First-principles data

1. Ti(NH3)CpCl2 adsorbed on N/Ti-terminated TiN(100): rev-vdW-DF2 (remark: some starts fell apart, so it may be short-lived) Ti-N bond length within the adsorbate 2.32 Å